DFT results

When an O atom (neighbours Zn at 1.92 Å (which has 4 O), In at 2.16 Å (5 O), In at 2.38 Å (4 O), In at 2.41 Å (6 O); 2.63 Å from the defect) at an O vacancy holding one H (charge 0; as H on metal; the missing O was bonded to 2 In and 2 Zn; nearest metals In at 2.1 Å, Zn at 2.4 Å, In at 2.4 Å, Zn at 2.6 Å and Ga at 4.1 Å) in low-density amorphous structure of InGaZnO$_{4}$ at 5.24 grams per cubic centimetre is calculated with DFT-r2SCAN (remark: a learned potential made the glass; this form is never the stable one in HSE06), the s-projected atomic spin population (PAW sphere) is 0.006 electrons and the n$_{p}$↑ − n$_{p}$↓ within the atomic PAW sphere is 0.059 electrons.

We ran HSE06 on r2SCAN geometries on an H atom (neighbours Zn at 1.79 Å (which has 4 O), Zn at 1.90 Å (3 O), Zn at 2.21 Å (4 O); nearest O at 2.42 and 2.47 Å) with the most spin in its sphere at interstitial H (charge 0; as H on metal; nearest metals Zn at 1.8 Å, Zn at 1.9 Å, Zn at 2.2 Å, Zn at 2.6 Å and Zn at 2.8 Å) in gallium zinc oxide (amorphous, 1 Ga per 1 Zn) (remark: a learned potential made the glass; the structure isn't a minimum in HSE06; this form is never the stable one in HSE06) and found that its s-projected atomic spin population (PAW sphere) is 0.226 electrons.

When a Ga atom (neighbours O at 1.87, 1.89 and 1.89 Å; nearest metal Ga at 2.72 Å; 1.98 Å from the defect) with the most spin in its sphere at an O vacancy holding one H (charge 0; as H on metal; the missing O was bonded to 3 Ga; nearest metals Ga at 1.7 Å, Ga at 2.0 Å, Ga at 2.1 Å, Ga at 3.4 Å and Ga at 3.6 Å) in amorphous In-Ga-Zn oxide (In:Ga:Zn = 1:3:2) is calculated with LAK on r2SCAN geometries (remark: a learned potential made the glass; this form is never the stable one in HSE06), the s-projected atomic spin population (PAW sphere) is 0.092 electrons, the n$_{p}$↑ − n$_{p}$↓ within the atomic PAW sphere is 0.098 electrons and the d-orbital spin population in the atom's PAW sphere is 0.012 electrons.

We ran DFT-r2SCAN on a Ga atom (neighbours O at 1.78, 1.81 and 1.84 Å; nearest metal Ga at 2.82 Å; 1.47 Å from the defect) at an O vacancy (charge +1; the missing O was bonded to 1 In and 2 Ga; nearest metals Ga at 1.5 Å, Ga at 2.0 Å, In at 2.5 Å, Ga at 3.3 Å and Ga at 3.6 Å) in indium gallium oxide (amorphous, 1 In per 5 Ga) (remark: a learned potential made the glass; this form is never the stable one in HSE06) and found that its s-projected atomic spin population (PAW sphere) is 0.029 electrons, its n$_{p}$↑ − n$_{p}$↓ within the atomic PAW sphere is 0.065 electrons and its d-orbital spin population in the atom's PAW sphere is 0.017 electrons.